Within DD-r2SCAN, the P_Si-H_i complex in β-silicon nitride (total magnetic moment 1 μB for q = -1 and 0 μB for q = -2) (remark: it has rearranged away from the named sites; one charge is never the lowest (negative U)) is found to have a mass-weighted atomic displacement between the relaxed -1 and -2 charge states of 2.09 amu^½ Å and a maximum atomic displacement between charge states -1 and -2 of 0.25 Å. Ta(NH2)(HF)F adsorbed on (10-11)-oriented ε-TaN terminated by nitrogen atoms was studied in rev-vdW-DF2, where its shortest Ta–N bond length between adsorbate and surface equals 1.99 Å, its minimum Ta-Ta bond length between adsorbate and surface equals 2.79 Å, its shortest N–Ta bond length between adsorbate and surface equals 2.17 Å, its longest intra-adsorbate Ta-F bond length equals 2.38 Å, its length of the F–H bond in the adsorbed state equals 1.04 Å and its length of the Ta–N bond in the adsorbed state equals 2.17 Å.